First-principles data

chalcopyrite BeGeN₂ (110), film thickness 4.4 Å
functional: DFT (PBEsol)
ionization potential: 5.7 eV

RbLi2AcBi2 (space group P-3m1), (11-20) surface, 4.9 Å film
functional: BEEF-vdW
ionization potential: 3.4 eV

potassium azide (112̄0) (space group #166), film thickness 4.1 Å
functional: HSE06 hybrid DFT
ionization potential: 6.0 eV

Rb2CdCl2Br2 (space group I4/mmm), (001) surface, 8.4 Å film
functional: r²SCAN+D4
ionization potential: 6.2 eV

lithium zinc germanate (010) (space group #31), film thickness 11.0 Å
functional: HISS
ionization potential: 8.0 eV

ordered In₀.₈₇₅Ga₀.₁₂₅Se (space group #8), free-standing 2D crystal, 2-layer slab
functional: HSE12s+SOC
remark: doubtful
ionization potential: 6.0 eV

As₂Ga₃P (110) (space group #20), film thickness 15.9 Å
functional: WC
ionization potential: 4.9 eV

ordered CdS₀.₆Se₀.₂Te₀.₂ (010) (space group #44), film thickness 8.5 Å
functional: r2SCAN meta-GGA
ionization potential: 5.6 eV

K₂MgSnTe₄ (100) (space group #121), film thickness 17.1 Å
functional: HSE06 hybrid DFT
ionization potential: 6.0 eV

S₂Sb (space group #12), free-standing 2D crystal, 2-layer slab
functional: rVV10
ionization potential: 5.0 eV

NaMg2AlS4 (space group I-42m), (100) surface, 12.0 Å film
functional: BLYP
ionization potential: 5.8 eV

t-sodium thioantimonate (100), film thickness 10.6 Å
functional: DFT-LDA
ionization potential: 6.1 eV

ordered Hg₀.₇₅Zn₀.₂₅Te (100) (space group #121), film thickness 16.0 Å
functional: r2SCAN meta-GGA
ionization potential: 5.3 eV

ordered Mg₀.₄Cd₀.₂Zn₀.₄Se (100) (space group #44), film thickness 6.2 Å
functional: DFT-LDA
ionization potential: 6.0 eV

Br₅Na₂Tl₃ (110) (space group #12), film thickness 8.4 Å
functional: HSE03
ionization potential: 6.1 eV

InS₂Se₂Ta₂ (100) (space group #44), film thickness 6.8 Å
functional: r²SCAN+SOC
ionization potential: 4.5 eV

Ba₂BiHgSb (100) (space group #36), film thickness 9.8 Å
functional: DFT-LDA
ionization potential: 3.9 eV

ordered Sb₂S₀.₅Te₂.₅ (space group #8), free-standing 2D crystal, 3-layer slab
functional: rVV10
remark: doubtful
ionization potential: 4.6 eV

AuGaMg₂Se₄ (100) (space group #121), film thickness 14.8 Å
functional: HSE06 hybrid DFT
ionization potential: 6.6 eV

Ti2FePtSb2 (space group I-42d), (110) surface, 6.4 Å film
functional: HISS
ionization potential: 4.8 eV

Br₆NaRb₂Rh, (101̄0) slab, approximately 13 Å thick, indexed in the unit cell of the ordered structure
functional: DFT-LDA
ionization potential: 5.4 eV

Bi₂Br₂MgMnS₄ (110) (space group #12), film thickness 11.1 Å
functional: DFT (PBEsol)
remark: not the ground state
ionization potential: 4.9 eV

KLaSSe (space group R3m), (11-20) surface, 6.5 Å film
functional: GAM
ionization potential: 4.1 eV

AsNSr₂Zn (100) (space group #11), film thickness 13.0 Å
functional: r2SCAN meta-GGA
ionization potential: 2.2 eV

BaBiHMg (100) (space group #129), film thickness 4.7 Å
functional: HSE06 hybrid DFT
ionization potential: 3.4 eV

Cs2SCl4Br2 (space group I4/mmm), (100) surface, 11.1 Å film
functional: DFT (PBEsol)
ionization potential: 6.4 eV

HfSe₃Tl₂ (010) (space group #11), film thickness 7.9 Å
functional: DFT (PBEsol)
ionization potential: 5.4 eV

F₇In₃Se, free-standing 2D crystal
functional: r²SCAN+D3(BJ)-ATM
remark: doubtful
ionization potential: 7.8 eV

CaCu₂S₂ (112̄0) (space group #164), film thickness 15.4 Å
functional: EV93
ionization potential: 3.5 eV

ordered InSe₀.₇₅S₀.₂₅, substitutional Ga impurity at the In site (Ga_In) (site 1 of 4) in a sheet, x_Ga = 6.25%
functional: r2SCAN meta-GGA
ionization potential: 6.3 eV

InHBr (space group C2/m), (001) surface, 8.9 Å film
functional: MVS
ionization potential: 5.5 eV

ClCuIn₂Se₃ (010) (space group #8), film thickness 8.2 Å
functional: r2SCAN meta-GGA
ionization potential: 5.1 eV